Simulation summary

r2SCAN predicts that Zr_Si-Vac_Si in quartz (SiO₂) (space group P3₂21, no. 154) (total magnetic moment 1 μB for q = -1 and 0 μB for q = -2) (remark: the same atoms are lower as another defect; it has rearranged away from the named sites; such values missed their lab check) has an energy released on relaxing charge state -1 from the equilibrium geometry of charge state -2 to its own of 1.36 eV, a SHR in charge state -1, from the geometry of charge state -2 of 38, an effective phonon energy ħΩ in charge state -1, along the -1/-2 configuration coordinate of 29 meV, an energy released on relaxing charge state -2 from the equilibrium geometry of charge state -1 to its own of 1.67 eV, a SHR in charge state -2, from the geometry of charge state -1 of 42 and an effective phonon energy ħΩ in charge state -2, along the -1/-2 configuration coordinate of 34 meV.